DFT results

Q: What does rev-vdW-DF2 give for an ordered monolayer of the thiol C2H6S (R-SH → RS* + ½ H2, R = ethyl) on bare (111)-oriented copper surface (coverage 5.21 molecules nm⁻², 2 per surface cell) (remark: this kind of calculation missed its lab check; without the metal adatoms that real thiolates bind; such changes were mostly too negative)?
A: The change in work function on coating is -1.44 eV.

Q: What does BEEF-vdW on rev-vdW-DF2 geometries give for an ordered monolayer of the thiol C11H25NS (R-SH → RS* + H*, R = 11-aminoundecyl, H* on a surface anion) on α-Al2O3 (surface orientation (0001), no adsorbates) (coverage 3.41 molecules nm⁻², 2 per surface cell) (remark: this kind of calculation missed its lab check; such changes were mostly too negative)?
A: The change in work function on coating (the step in the vacuum level, with no band bending) is 1.41 eV.

Task: estimate the BEEF-vdW on rev-vdW-DF2 geometries result for an ordered monolayer of the phosphonic acid C6H7O3P (R-PO(OH)2 → RPO3H* + H*, R = phenyl, H* on a surface anion) on bare monoclinic HfO2(-111) (2.29 molecules per nm², 1 per cell) (remark: this kind of calculation missed its lab check; such changes were mostly too negative; protons moved, so the layer isn't quite the equation's product).
Answer: change in work function on coating (the step in the vacuum level, with no band bending) -1.30 eV